{"compound": "PbMn₂O₆", "space_group": "No. 162", "method": "CHGNet 0.3.0 (machine-learned potential)", "remark": "not the ground state; without LO-TO splitting", "top zone-centre optical mode [cm-1]": 531}
{"compound": "AgCuHgSiS4", "space_group": "I-4", "method": "GGA-PBEsol", "remark": "without LO-TO splitting", "top zone-centre optical mode [cm-1]": 490}
{"compound": "TaWS₂Se₂", "space_group": "No. 8", "method": "rVV10", "remark": "without LO-TO splitting", "top zone-centre optical mode [cm-1]": 354}
{"compound": "BaNiRuGe2", "space_group": "I-4m2", "method": "GGA-PBEsol", "remark": "without LO-TO splitting", "top zone-centre optical mode [cm-1]": 290}
{"compound": "AgCu9", "space_group": "C2/m", "method": "EAM (force field)", "remark": "without LO-TO splitting", "top zone-centre optical mode [cm-1]": 248}
{"compound": "Sr2Ga3", "space_group": "Fdd2", "method": "PET-OMat-S (machine-learned potential)", "remark": "without LO-TO splitting", "top zone-centre optical mode [cm-1]": 164}
{"compound": "KBiSe₂", "space_group": "No. 160", "method": "MACE-MPA-0 (machine-learned potential)", "remark": "without LO-TO splitting", "top zone-centre optical mode [cm-1]": 180}
{"compound": "BaRu₂O₆", "space_group": "No. 55", "method": "GGA-PBEsol", "remark": "without LO-TO splitting", "top zone-centre optical mode [cm-1]": 676}
{"compound": "HgZn₂S₂Te", "space_group": "No. 44", "method": "GGA-PBEsol", "remark": "without LO-TO splitting", "top zone-centre optical mode [cm-1]": 307}
{"compound": "AuZnGe", "space_group": "F-43m", "method": "GGA-PBEsol", "remark": "without LO-TO splitting", "top zone-centre optical mode [cm-1]": 157}
{"compound": "Na2ThP2", "space_group": "P-3m1", "method": "GGA-PBEsol", "remark": "without LO-TO splitting", "top zone-centre optical mode [cm-1]": 259}
{"compound": "Ag₂HgGeS₂Se₂", "space_group": "No. 42", "method": "PET-MAD-S 1.6 (machine-learned potential)", "remark": "without LO-TO splitting", "top zone-centre optical mode [cm-1]": 334}
{"compound": "RbBrF₂", "space_group": "No. 166", "method": "GGA-PBEsol", "remark": "without LO-TO splitting", "top zone-centre optical mode [cm-1]": 457}
{"compound": "V₄FeGe₃", "space_group": "No. 140", "method": "MACE-MPA-0 (machine-learned potential)", "remark": "without LO-TO splitting", "top zone-centre optical mode [cm-1]": 350}
{"compound": "Cr₂SbTe₆", "space_group": "No. 162", "method": "MACE-MPA-0 (machine-learned potential)", "remark": "not the ground state; without LO-TO splitting", "top zone-centre optical mode [cm-1]": 190}
{"compound": "NbPtAu", "space_group": "No. 63", "method": "GGA-PBEsol", "remark": "without LO-TO splitting", "top zone-centre optical mode [cm-1]": 215}